Simulation summary

Na5InF8 (space group #166) (C2/m starting geometry) was studied in sX-LDA, where its onset energy of strong light absorption (abs. coeff. 10/μm) equals 8.673 eV, its R at 589 nm equals 1.736 %, its index of refraction at 589 nm equals 1.304, its optical constant k at λ = 589 nm equals 0.000, its index of refraction at 193 nm equals 1.392 and its optical constant k at λ = 193 nm equals 0.000. Ag4CuAl3 (space group #10) was studied in EAM (force field), where its lowest zone-centre optic mode frequency (negative when imaginary) equals 50.19 cm^-1.